Computed values

SnW$_{2}$O$_{8}$ (space group No. 13) was studied in HSE06, where its lattice thermal conductivity in its best direction at 300 K by the Boltzmann equation in HSE06 equals 10.68 W/(m K) and its rise in the lattice thermal conductivity in HSE06 at 300 K with one isotope of each element equals 0.57 %. Within r2SCAN, CaBi$_{4}$O$_{9}$ (5 1 1) (space group No. 36) is found to have a surface energy of 0.85 J/m². Ni$_{4}$Be$_{3}$Si (space group No. 166) was studied in r2SCAN, where its root-mean-square Fermi velocity equals 4.85 10⁵ m/s, its plasma frequency along a equals 6.10 eV, its plasma frequency along b equals 6.10 eV and its plasma frequency along c equals 5.36 eV. La$_{3}$YO$_{6}$ (space group No. 206) was studied in HSE06, where its electronic permittivity equals 3.71, its lowest optical vibration at Γ equals 91 cm⁻¹ and its highest vibration at Γ, with the longitudinal shift equals 560 cm⁻¹. Li$_{4}$Ca$_{3}$P$_{4}$ (space group No. 71) was studied in Boltzmann equation in r²SCAN, where its share of the lattice thermal conductivity that is tunnelling between modes at 300 K by the Boltzmann equation in r2SCAN equals 4.43 %, its ratio of the best direction's lattice thermal conductivity to the worst's at 300 K by the Boltzmann equation in r2SCAN equals 1.80, its lattice thermal conductivity in its worst direction at 300 K by the Boltzmann equation in r2SCAN equals 3.37 W/(m K), its mean width of the phonons, as a share of their frequency, at 300 K by the Boltzmann equation in r2SCAN equals 1.37 % and its mean lattice thermal conductivity in r2SCAN at 300 K equals 4.49 W/(m K). CdZnGe$_{2}$P$_{4}$ (space group No. 82) was studied in G0W0 with spin-orbit coupling, where its computed band gap equals 1.87 eV. Ag$_{2}$GeSeS$_{2}$ (space group No. 36) was studied in HSE06+D3, where its computed band gap equals 1.59 eV. Y$_{3}$U$_{2}$O$_{10}$ (space group No. 12) was studied in r2SCAN, where its computed band gap equals 0.35 eV. Within r2SCAN, SrMg2Sb2 (space group P-3m1) is found to have a shear modulus of 29 GPa and a Young's modulus of 71 GPa. Within r2SCAN, Hf$_{6}$IrSb$_{2}$ (space group No. 189) is found to have a volume of 21.1 Å³ per atom. Sc3ReB7 (space group Cmcm) was studied in r2SCAN, where its formation energy equals -0.81 eV per atom. HgZn$_{3}$Te$_{4}$ (space group No. 31) was studied in an optimally tuned hybrid (PBE-based), where its tuned share of exact exchange at short range equals 29.8 % and its spread of the Wannier function that it's tuned on equals 4.15 Å².